Simulation summary

Sr6PtBi2 (P-62m), neutral Pt-on-Bi antisite, 27-atom cell; HSE; N(E) within ~0.4 eV of EF: 0.476 states/eV per atom
Mg₃Zn₂Sn (P4/mmm); r2SCAN+rVV10 (remark: doubtful); N(E) within ~0.4 eV of EF: 0.287 states/eV per atom
Ni6AgS8 (R-3); GGA-PBEsol; N(E) within ~0.4 eV of EF: 0.574 states/eV per atom
WVS₂Se₂ (P3m1), neutral vanadium antisite on the tungsten site (next to 3 S and 3 Se), 36-site supercell; r2SCAN+rVV10; N(E) within ~0.4 eV of EF: 0.279 states/eV per atom; spin polarisation near the Fermi level: -24.15 %; total magnetic moment per cell: 6.168 μ_B; maximum local spin moment: 1.002 μ_B